First-principles data

When SiHBr2* → SiHBr* + Br* on C49 TiSi2(021) (Si-terminated, a < c < b setting) is calculated with harmonic transition-state theory on rev-vdW-DF2 (remark: this method missed its lab check on barriers; the surface itself rearranges; no saddle, as the path falls straight to the products), the log10 k_f(200 °C) in s⁻¹ is 11.9, the log10 k_f(300 °C) in s⁻¹ is 11.9, the log10 k_f(400 °C) in s⁻¹ is 12.0 and the log10 k_b (s⁻¹ per site, unit coverages) at 300 °C is 6.7.
We ran harmonic transition-state theory on rev-vdW-DF2 on the surface reaction BH2N(C(CH3)(NCH(CH3)2))(CH(CH3)2)(ads) → BHN(C(CH3)(NCH(CH3)2))(CH(CH3)2)(ads) + H(ads) on Co(0001) (remark: this method missed its lab check on barriers) and found that its log10 k_f(200 °C) in s⁻¹ is 9.1, its log10 k_f(300 °C) in s⁻¹ is 9.7, its log10 k_f(400 °C) in s⁻¹ is 10.1, its log10 k_b (s⁻¹ per site, unit coverages) at 300 °C is 8.3 and its reactive sticking coefficient at 300 °C (log10) is 0.0.